DFT-r2SCAN predicts that Cu on La's site in hexagonal La2O3 (P-3m1) (charge 0) (remark: such values missed their lab check, which had only other elements) has an initial-state La 3d binding-energy shift from the perfect crystal (mean over 2 atoms 3.6 Å from the defect's centre, the lower in value of 2 sorts there) of -0.03 eV, an initial-state La 3d binding-energy shift from the perfect crystal (mean over 2 atoms 3.6 Å from the defect's centre, the higher in value of 2 sorts there) of 0.04 eV, an initial-state La 3d binding-energy shift from the perfect crystal (one atom 3.7 Å from the defect's centre) of 0.14 eV, an initial-state La 3d binding-energy shift from the perfect crystal (one atom 5.8 Å from the defect's centre) of -0.33 eV and an initial-state La 3d binding-energy shift from the perfect crystal (one atom 5.9 Å from the defect's centre) of -0.35 eV.
DFT-r2SCAN predicts that Hf on Al's site next to Si on Al's site in rhombohedral LaAlO3 (R-3c) (charge +2) (remark: such values missed their lab check, which had only other elements) has an initial-state La 3d binding-energy shift from the perfect crystal (one atom 4.6 Å from the defect's centre) of 0.13 eV and an initial-state La 3d binding-energy shift from the perfect crystal (mean over 2 atoms 4.7 Å from the defect's centre) of 0.14 eV.